r2SCAN+rVV10 predicts that the reaction O-H* + HfCpCl3 → O-HfCl3* + CpH (HfCpCl3 = trichloro(cyclopentadienyl)hafnium) on amorphous WO3 slab with a surface OH density of 4.1 per nm², modeling the native oxide on tungsten (1.46 nm² cell) (remark: not checked against measurements; one patch of a glass that a learned potential made) has a reaction energy from the separated reactants to the adsorbed products of -1.18 eV, an overall energy change of reaction from isolated reactants to isolated products of -0.62 eV and a desorption energy of the gaseous by-product of 0.56 eV.
ωB97M-V//r2SCAN+rVV10 gives the reaction [C2H3O2]* + HfCpCl3 → Cl* + [C2H3O2]Hf(C5H5)Cl2 (HfCpCl3 = trichloro(cyclopentadienyl)hafnium) at a full inhibitor layer of acetic acid (bound by AcOH + OH* → C2H3O2* + H2O; 3.4 per nm²), less one molecule per cell, on amorphous SiO2 with 4.1 OH/nm² (1.45 nm² cell) (remark: not checked against measurements; one patch of a glass that a learned potential made; the slab has a lower form) a reaction energy from the separated reactants to the adsorbed products of -0.80 eV and an overall energy change of reaction from isolated reactants to isolated products of 0.28 eV.
r2SCAN+rVV10//rev-vdW-DF2 gives the dissociation step *MoO(C2H4)Cl3 → *MoOCl3 + *C2H4 on the (110) facet of Mo (remark: this method puts whole depositions too far uphill) a ΔEr (each adsorbed species calculated separately) of -0.97 eV.
r2SCAN+rVV10 gives the etch step *RuOCl + *Cl → RuOCl2(g) (the Ru is an adatom, and takes Cl from the terrace) on Ru(0001) with 1.0 Cl per nm² on its terrace (1.01 nm² cell) (remark: not checked against measurements) a reaction energy excluding product desorption of 0.92 eV.